Simulation summary

r²SCAN gives ZrMoTc₂ (#123) a density of 9.77 g/cm³, an energy above competing phases of 18 meV/atom and a states at Fermi level of 0.34 per eV per atom.

r²SCAN+rVV10 predicts that BiTaF6 (C2/m) has a density of 6.58 g/cm³, an energy above competing phases of 105 meV/atom and a cohesive energy of 4.98 eV/atom.

r²SCAN+rVV10 gives Lu₄PtTe₄ (#215) a density of 9.61 g/cm³, an energy above competing phases of 320 meV/atom, a cohesive energy of 4.99 eV/atom and a states at Fermi level of 0.44 per eV per atom.

r²SCAN predicts that LiBa₄N₂F₃ (#12) has a density of 4.88 g/cm³, an energy above competing phases of 45 meV/atom and a cohesive energy of 4.36 eV/atom.